Calculated properties

Calculations on RbClF$_{2}$ in R$\bar{3}$m with GGA-PBEsol yield an atomic volume of 19.0 Å³/atom.
Calculations on TiW in Cmmm (+3% strain applied along the [010] axis) with GGA-PBEsol yield a longest Ti bond length in the first coordination shell of 2.794 angstrom and an average Poisson strain of -1.089 %.
Calculations on KLaBi in I4/mmm ([001]–[100] shear strain: +2.25%) with GGA-PBE yield a mean nearest-neighbour (NN) spacing of 3.511 angstrom, a minimum distance from Bi to its nearest neighbors of 3.397 angstrom and a longest Bi bond length in the first coordination shell of 3.896 angstrom.
With PW91, we obtain for Fe2Pd in I4/mmm a net magnetization of 1.90 μB per atom.
Calculations on Y$_{2}$GeSiO$_{7}$ in Cm with GGA-PBEsol (remark: doubtful: it includes the strain energy of another functional's geometry) yield a formation energy per atom of -2.98 eV/atom.
Calculations on Hg2SSe in P3m1 with PBE+D3(BJ) (remark: doubtful) yield a single-crystal elastic constant C44 of 10.12 GPa, a ν$_{VRH}$ of 0.395, a polycrystalline P-wave velocity of 2.947 km/s, a shear sound speed (polycrystalline) of 1.227 km/s and a θ$_{D}$ from the mean sound velocity of 136.2 K.
Calculations on LiMg6GaO8 in P4/mmm (+1% uniaxial strain along [110]) with GGA-PBE (remark: doubtful) yield a reciprocal of the direction-averaged inverse hole effective mass of 1.436 m₀.
With mBJ, we obtain for Ba$_{2}$ZrSnO$_{6}$ in P4/mmm an effective mass of electrons of 0.34 m₀.